crystal  symmetry  case  functional  trap level Et − Ev (+1/0) [eV]  donor ionization energy (+1/0) [eV]
γ-BiB3O6  P21/c  F on O's site, site 4e at 0.23 0.58 0.94  r²SCAN with HSE06 band edges  3.64  1.29